Simulation summary

Task: estimate the r²SCAN+rVV10 result for a surface O atom (bonded to 3 Mo, and to Si of the adsorbate; 0.3 Å above the adsorbate-free surface's top heavy atom) beside reacted Si(nPr)Cl3 (split into C3H7Cl2Si (on O) and Cl (on Mo)) on 0.5 ML O(3-fold hollow)/Mo(110)-(2×1) (adsorbate coverage of 0.89 per nm²) (remark: other products may be lower).
Answer: shortest bond length O-Mo 2.17 Å, longest bond length O-Mo 2.26 Å and bond length O-Si (to the adsorbate) 1.66 Å